Computed values

* Ge(100)-(2×1) with H-Ge-Ge-H dimers versus OH-terminated amorphous SiO2 (4.1 groups/nm²), initial uptake of (tert-butyl)phosphine with no inhibitor, precursor supplied at 10 Pa: transition-state theory on rev-vdW-DF2//r2SCAN+rVV10 (no better than guessing on published processes) (remark: this method missed its lab check on sticking probabilities; first steps on ideal surfaces, not a film's selectivity; one patch of a glass that a learned potential made; the limits are for a further step that takes 1 s or no time; the slab has a lower form; this approach missed its lab check on selectivity; uptake on SiO2 may be too low) lower limit of the log10 uptake rate ratio (H-terminated Ge/SiO2) at 400 °C 3.1, lower limit of the log10 uptake rate ratio (H-terminated Ge/SiO2) at 500 °C 2.8, lower limit of the log10 uptake rate ratio (H-terminated Ge/SiO2) at 600 °C 2.6, upper bound of log₁₀ of the uptake rate on hydrogen-terminated germanium relative to SiO2 at 400 °C 10.1, upper bound of log₁₀ of the uptake rate on hydrogen-terminated germanium relative to SiO2 at 500 °C 8.9, upper bound of log₁₀ of the uptake rate on hydrogen-terminated germanium relative to SiO2 at 600 °C 8.0